Calculated properties

I2 intrinsic stacking fault on (0001) in a random hcp Ru$_{0.667}$Mo$_{0.333}$ alloy, without solute segregation by PBEsol on r²SCAN geometries (remark: the same calculation in r2SCAN missed its lab check) → fault energy per unit area 347 mJ/m²
wurtzite AlN alloyed with Li and Si at 2.08% and 4.17% of the cation sites, respectively, fully relaxed, single Al$_{45}$Si$_2$LiN$_{48}$ SQS by r²SCAN+rVV10 → cell volume normalised by the number of cation sites 20.65 Å^3, unit-cell c/a ratio 1.602, average internal cell parameter u, in units of c 0.3818